Calculated properties

Au3InSb2 [Cmcm] (+2% uniaxial strain along [100]) was studied in r2SCAN, where its maximum first-shell In–neighbour separation r_max equals 2.887 Å and its avg. transverse strain εT equals -0.780 %.
Within r2SCAN, In5BAs6 [Pm] (biaxial ε∥ = +2%, (001) plane) is found to have a maximum first-shell In–neighbour separation r_max of 2.807 Å and a strain component in the direction normal to (001) of -1.078 %.
Within r2SCAN, ordered RhAl1.5In1.5 [Pmc2_1] (external pressure of 4 GPa) is found to have a maximum first-shell In–neighbour separation r_max of 3.386 Å and a volume change of -3.514 %.
In2Ga3As2Bi3 [Imm2] (biaxial ε∥ = +1.5%, (001) plane) was studied in r2SCAN, where its maximum first-shell In–neighbour separation r_max equals 2.880 Å and its strain component in the direction normal to (001) equals -1.536 %.
Within r2SCAN, AuIn2 [Pnma] (biaxial ε∥ = -1.6%, (100) plane) is found to have a maximum first-shell In–neighbour separation r_max of 3.697 Å and a strain component in the direction normal to (100) of 2.208 %.
Within r2SCAN, In7Pb5 [Pmm2] (biaxial ε∥ = +2.25%, (001) plane) is found to have a maximum first-shell In–neighbour separation r_max of 3.719 Å and a strain component in the direction normal to (001) of -3.453 %.
Within PBEsol, ordered In0.75Ga0.25As0.5Sb0.5 [Fmm2] is found to have a maximum first-shell In–neighbour separation r_max of 2.784 Å.
In2Al3As3Sb2 [Imm2] (+0.5% biaxial strain in the (001) plane) was studied in HSE06, where its maximum first-shell In–neighbour separation r_max equals 2.768 Å and its strain component in the direction normal to (001) equals -0.505 %.
Within r2SCAN, ordered Hf2.5Ti0.5Rh4In [P2/m] (biaxial ε∥ = -1.2%, (100) plane) is found to have a maximum first-shell In–neighbour separation r_max of 3.267 Å and a strain component in the direction normal to (100) of 1.281 %.
Ag3Au3In2 [C2] (biaxial ε∥ = +2%, (001) plane) was studied in r2SCAN, where its maximum first-shell In–neighbour separation r_max equals 3.057 Å and its strain component in the direction normal to (001) equals -2.834 %.
ordered In0.5Ga0.5P0.75Sb0.25 [Cm] (biaxial ε∥ = +1.5%, (010) plane) was studied in PBEsol, where its maximum first-shell In–neighbour separation r_max equals 2.736 Å and its strain component in the direction normal to (010) equals -0.969 %.
Ti5In [Cmmm] (+1.5% uniaxial deformation along [010]) was studied in r2SCAN, where its maximum first-shell In–neighbour separation r_max equals 3.012 Å.
ordered LaZnAl0.75In0.25 [Pm] (-1.5% uniaxial deformation along [100]) was studied in r2SCAN, where its maximum first-shell In–neighbour separation r_max equals 3.480 Å and its avg. transverse strain εT equals 0.426 %.
Within PBEsol, In2GaAs3 [C2/m] (external pressure of 3 GPa) is found to have a maximum first-shell In–neighbour separation r_max of 3.188 Å and a volume change of -4.568 %.
Within HSE06, Al2InAs3 [Cmc2_1] (-1.5% uniaxial deformation along [001]) is found to have a maximum first-shell In–neighbour separation r_max of 2.637 Å and an avg. transverse strain εT of 0.308 %.
ordered CuInTe1.5S0.5 [C2] (+2.4% uniaxial deformation along [001]) was studied in HSE06, where its maximum first-shell In–neighbour separation r_max equals 2.819 Å and its avg. transverse strain εT equals -0.917 %.
Pt7In3 [C2/m] (-1.6% uniaxial deformation along [010]) was studied in r2SCAN, where its maximum first-shell In–neighbour separation r_max equals 3.113 Å and its avg. transverse strain εT equals 0.666 %.
Within PBEsol, In2Se [Fmm2] (external pressure of 4.5 GPa) is found to have a maximum first-shell In–neighbour separation r_max of 3.077 Å and a volume change of -14.47 %.
Within r2SCAN+D3(BJ), In2B3N4As [Imm2] (biaxial ε∥ = +4.5%, (001) plane) is found to have a maximum first-shell In–neighbour separation r_max of 2.224 Å and a strain component in the direction normal to (001) of -2.484 %.
Within r2SCAN, In4NAs3 [Pmm2] (biaxial ε∥ = -0.75%, (001) plane) is found to have a maximum first-shell In–neighbour separation r_max of 2.605 Å and a strain component in the direction normal to (001) of 0.900 %.
Within PBEsol, Fe3In4 [C2/m] (external pressure of 12 GPa) is found to have a maximum first-shell In–neighbour separation r_max of 2.824 Å and a volume change of -11.56 %.
Ba2SnIn [Cm] (-1.5% uniaxial deformation along [100]) was studied in r2SCAN, where its maximum first-shell In–neighbour separation r_max equals 2.943 Å and its avg. transverse strain εT equals 0.426 %.
Pt3Pd2In [Fddd] (external pressure of 7.5 GPa) was studied in r2SCAN, where its maximum first-shell In–neighbour separation r_max equals 2.822 Å and its volume change equals -3.237 %.
La3In4Ge2 [C2/m] (biaxial ε∥ = -1.5%, (001) plane) was studied in r2SCAN, where its maximum first-shell In–neighbour separation r_max equals 2.816 Å and its strain component in the direction normal to (001) equals 0.372 %.
In5N2Sb3 [Imm2] (external pressure of 3 GPa) was studied in r2SCAN, where its maximum first-shell In–neighbour separation r_max equals 3.358 Å and its volume change equals -4.441 %.
CuAu5In2 [Pmm2] (biaxial ε∥ = -2%, (010) plane) was studied in r2SCAN, where its maximum first-shell In–neighbour separation r_max equals 3.127 Å and its strain component in the direction normal to (010) equals 4.060 %.
Ti5In4 [I4/mmm] (applied [100]–[001] shear of +4.5%) was studied in r2SCAN (remark: doubtful: the cell may not be fully relaxed), where its maximum first-shell In–neighbour separation r_max equals 3.411 Å.
Within r2SCAN+D3(BJ), InGaS3 [Cmc2_1] (-1% uniaxial deformation along [001]) is found to have a maximum first-shell In–neighbour separation r_max of 2.671 Å and an avg. transverse strain εT of 0.233 %.
Within r2SCAN, Ca2LaInS4 [P2/m] (biaxial ε∥ = +1.2%, (001) plane) is found to have a maximum first-shell In–neighbour separation r_max of 3.111 Å and a strain component in the direction normal to (001) of -1.295 %.
ScIn2SiS2 [C2/c] (external pressure of 1 GPa) was studied in r2SCAN, where its maximum first-shell In–neighbour separation r_max equals 3.154 Å and its volume change equals -1.748 %.
ordered InP0.6Sb0.4 [Imm2] (biaxial ε∥ = +1.5%, (001) plane) was studied in r2SCAN, where its maximum first-shell In–neighbour separation r_max equals 2.844 Å and its strain component in the direction normal to (001) equals -1.656 %.
Within r2SCAN, ordered In0.5Al0.5P0.25As0.75 [Cmmm] (external pressure of 4 GPa) is found to have a maximum first-shell In–neighbour separation r_max of 2.711 Å and a volume change of -4.221 %.